NbN on 1.4 nm HfO2 and 0.8 nm SiO2, oxygen plane with 1 C and 2 N, contact plane with 4 Hf, second plane with 4 C by DFT (PBEsol) => work of separation 8.24 J/m²
Th (Im-3m), (321) surface by r2SCAN meta-GGA => work function 3.22 eV [expt.: Th (Fm-3m): work function 3.35 eV (polycrystal, thermionic)]
CaCeBi2O6 (P-1) by r2SCAN meta-GGA => density 6.79 g/cm³, cohesive energy 5.11 eV/atom
RuIrSi (Pnma) by r2SCAN meta-GGA => energy of formation -0.50 eV per atom
ThNiSi3 (I4mm) by r2SCAN meta-GGA => net moment 0.00 μB per atom
NaSbSe2 (No. 15), neutral Se monovacancy (V_Se), selenium chemical potential at its upper limit by r²SCAN+rVV10 => defect formation energy 1.76 eV
gallium aluminum oxide (GaAlO3) (No. 33) by DFT (PBEsol) => binding energy of a hydrogen-like donor 28.14 meV, orbital radius of a hydrogen-like donor 18.2 Å, static permittivity that screens a point charge 14.0
GaZn2Se3I (No. 1) by r²SCAN+rVV10 => density 5.24 g/cm³, energy above competing phases 32 meV/atom, cohesive energy 3.01 eV/atom
WRb3O4F (No. 186) by r2SCAN meta-GGA => volume 20.9 Å³ per atom
yttrium technetium silicide (YTcSi) (No. 129) by r2SCAN meta-GGA => largest atomic moment 0.53 μB, magnetisation 0.05 T, size of the spin polarisation at Fermi level 37 %, lead of parallel spins over the best other order 11 meV per magnetic atom
Mo4CdB4 (P-4m2) by r²SCAN+rVV10 => calculated band gap 0.00 eV
Ba2PdAg intermetallic (No. 11) by r2SCAN meta-GGA => density 6.06 g/cm³, cohesive energy 3.19 eV/atom, states at Fermi level 0.617 per eV per atom
zirconium ruthenium antimonide (Zr2Ru3Sb2) (No. 160) by r²SCAN+rVV10 => density 9.48 g/cm³, cohesive energy 6.05 eV/atom
diamond (111) terminated with 2/3 F and 1/3 H under −3% strain by DFT (PBEsol) => grafting energy 0.716 eV per site
potassium lithium yttrium hydride (K2LiYH6) (No. 225) by r2SCAN meta-GGA => calculated least direct gap 3.43 eV
scandium osmium silicide (ScOsSi) (No. 189) by DFT (PBEsol) => net moment 0.00 μB per atom
ZnZrF6 (zinc hexafluorozirconate) (No. 148) by BEEF-vdW => net moment 0.00 μB per atom
Rb2PdN2O4Cl2 (No. 64) by derived from a search for surface states (r²SCAN) => share of the crystal's semilocal gap that the face keeps 95 %
LiPaO3 (R-3m) by HSE06 hybrid DFT => calculated band gap 5.02 eV
hafnium niobium nitride (Hf3NbN5) (No. 8) by r2SCAN meta-GGA => net moment 0.00 μB per atom
Pb2TeO5 (C2/c) by HSE06 hybrid DFT => calculated least direct gap 3.63 eV
(10-11)-oriented HgSb2O6 surface (No. 162) by band alignment in G0W0 (on r²SCAN's bands) => ionisation energy by G0W0 at the most stable face 8.93 eV, electron affinity by G0W0 6.36 eV
SiH2P2O6 (No. 147) by r²SCAN+rVV10 => calculated least direct gap 7.20 eV
LaPd intermetallic (No. 141) by r2SCAN meta-GGA => net moment 0.00 μB per atom
EuSiF6 (R-3m) by r2SCAN meta-GGA => density 5.21 g/cm³, energy above competing phases -55 meV/atom, cohesive energy 5.26 eV/atom
cesium erbium chloride (Cs3Er2Cl9) (No. 167) by HSE06 hybrid DFT (remark: 4f levels left out) => calculated band gap 6.33 eV
NpO3F (No. 63) by r²SCAN+rVV10 => calculated band gap 0.83 eV
rock-salt lanthanum phosphide by r²SCAN+rVV10 => density 5.09 g/cm³, cohesive energy 5.71 eV/atom, states at Fermi level 0.02 per eV per atom [expt.: density 5.157 g/cm³ (X-ray), cohesive energy 1050 kJ/mol (heats of formation)]
barium strontium oxide (Ba3SrO4) (No. 166) by the study of doping limits (r²SCAN, against HSE06's band edges) => p-type doping limit above the valence-band top 0.48 eV, n-type doping limit below the conduction-band bottom -0.55 eV
PbMg(BO3)2 (R-3) by r²SCAN+rVV10 => energy of formation -2.30 eV per atom
LaScSe3 (Pnma) by the study of doping limits (r²SCAN, against HSE06's band edges) => p-type doping limit above the valence-band top -0.31 eV, n-type doping limit below the conduction-band bottom -0.05 eV, higher doping limit -0.05 eV
CuScO2 doped to 10^19.4 cm⁻³ with calcium, grown at 1100 °C in 10^−1 bar of hydrogen with anion and copper shares of 0 and 1 respectively, and subsequently annealed at 400 °C by VASP (PBEsol with hybrid band edges) (remark: hydrogen from H2 or its compound with the anion, whichever gives it the lower chemical potential; in holes, at the solubility limit) => log10 of the doping limit per cm³ 18.57